Simulation summary

TiRu2RhAl2 (P4mm)
functional: DFT (LDA)
N(E) within ~0.4 eV of E_F: 0.404 states/eV per atom

rhombohedral KNbO3 (R3m), V substituting for Nb, 14.3% V
functional: DFT-r2SCAN
theoretical widest gap in the density of states around E_F: 2.535 eV
theoretical HOMO-LUMO gap: 2.535 eV

NbMo₂Se₄Te₂, molybdenum-site tungsten (next to 6 Se) in a sheet, sublattice concentration 1/6
functional: N12
remark: doubtful: the cells may differ in a second way, such as a distortion that only some of them made, so their differences needn't come from the stated change
E_vac − E_F: 4.91 eV

NbMoSe4 (Pmma)
functional: DFT (LDA)
N(E) within ~0.4 eV of E_F: 0.576 states/eV per atom

HfGaAl2 (I4/mmm), Si substituting for Al, 1 in 18
functional: optPBE-vdW
N(E) within ~0.4 eV of E_F: 0.284 states/eV per atom

Ga₆Te₅Se, 2D sheet
functional: HISS
remark: doubtful
conduction band minimum below the vacuum level: 3.30 eV

ordered CaCuAs₀.₅Sb₀.₅ (#187), neutral arsenic self-interstitial, periodic cell with 24 atoms
functional: DFT (LDA)
N(E) within ~0.4 eV of E_F: 0.268 states/eV per atom

antifluorite Li2S (Fm-3m), (110) surface, 8.0 Å film
functional: vdW-DF
conduction band minimum below the vacuum level: 1.61 eV